First-principles data

We ran LDA on a freestanding sheet of hexagonal gallium telluride (layer number N = 1) and found that its electron affinity is 3.76 eV.
When a (110)-oriented chalcopyrite magnesium silicon nitride surface (thickness t = 8.1 Å) is calculated with rev-vdW-DF2, the electron affinity is 3.12 eV.
When a freestanding sheet of ε-molybdenum trioxide (layer count 2) is calculated with SCAN, the electron affinity is 6.93 eV. As measured, MoO3 (Pnma) has an electron affinity of 6.4 eV.
We ran HSE06@PBE on the (110) surface of SnSiO4 (C2221) (15.8 Å film) and found that its electron affinity is 5.39 eV.
We ran PBEsol on a (100)-oriented α-potassium bifluoride surface (thickness t = 14.0 Å) and found that its electron affinity is 1.41 eV.
We ran PBE+rVV10L on a freestanding sheet of monoclinic BiSb3Se2Te4 (Pm) (layer number N = 1) and found that its electron affinity is 4.35 eV.
When a sheet of Ga2TeSe (P63mc) (1 layer) is calculated with LDA (remark: doubtful), the electron affinity is 3.98 eV.
We ran LDA on a (100)-oriented orthorhombic B3As2Sb surface (Imm2) (thickness t = 6.9 Å) and found that its electron affinity is 5.01 eV.
We ran PBE+U on a (010)-oriented brookite titanium dioxide surface (thickness t = 13.8 Å) and found that its electron affinity is 4.87 eV. Measurements on TiO2 (rutile, P42/mnm) find an electron affinity of 4 eV.
When a (010)-oriented orthorhombic SnSi5 surface (Imm2) (11.9 Å film with H-terminated surfaces) is calculated with LDA, the electron affinity is 3.87 eV.
When a freestanding sheet of hexagonal indium monotelluride (P63/mmc) (layer count 2) is calculated with LDA, the electron affinity is 4.44 eV.
When the (010) surface of TaVO5 (P21/m) (3.7 Å film) is calculated with r2SCAN, the electron affinity is 5.03 eV.
We ran PBEsol on the (10-10) surface of MgCdZnTe3 (P63mc) (3.9 Å film) and found that its electron affinity is 3.38 eV.
We ran PBE0@PBE on a (110)-oriented cubic potassium iodide surface (Pm-3m) (thickness t = 9.2 Å) and found that its electron affinity is 1.45 eV. When KI (Fm-3m) is measured, the electron affinity is 1.1 eV.
When a freestanding sheet of Hg2Sb2Se5S is calculated with PBEsol+D3, the electron affinity is 4.82 eV.
When the (100) surface of La4N3H3 (P2/m) (18.0 Å film) is calculated with PBEsol, the electron affinity is 2.53 eV.
When the (11-20) surface of CuPt-ordered InAlP2 (R3m) (8.1 Å film) is calculated with LDA, the electron affinity is 4.19 eV.
When a freestanding sheet of monoclinic MoWS4 (Cm) (layer count 2) is calculated with PBE+D3(BJ) (remark: doubtful), the electron affinity is 4.10 eV.
We ran PBE+D3(BJ) on a freestanding sheet of monoclinic ZrHf4S10 (C2/m) (layer number N = 1) and found that its electron affinity is 5.20 eV.
When a neutral V_Se center in a sheet of HfSSe (supercell of 36 atoms) is calculated with HSE06 (remark: doubtful: the k-mesh, or the interpolation on it, may be too coarse), the electron affinity is 4.66 eV.
When a (100)-oriented orthorhombic Ga2PAs surface (Pmn21) (thickness t = 5.9 Å) is calculated with r2SCAN, the electron affinity is 4.90 eV.
We ran LDA on a freestanding sheet of tetragonal BiSrS2F (P4/nmm) (layer count 2) (remark: doubtful: the k-points may have missed a band edge, or a crossing of bands) and found that its electron affinity is 4.81 eV.
When a (11-20)-oriented trigonal AlGaN2 surface (P3m1) (thickness t = 9.4 Å) is calculated with PBE, the electron affinity is 3.42 eV.
We ran LDA on a sheet of HfZrS4 (C2/m) (3 layers) and found that its electron affinity is 5.58 eV.